Q: What does r2SCAN give for the B_{Mg}–B_{Mg} pair in periclase (MgO) (charge -1, C2v symmetry)?
A: The 2nd-shortest B-O bond distance at the defect site is 1.447 Å, the d_min(B–O) at the defect is 1.445 Å and the total spin magnetic moment is 1 Bohr magnetons.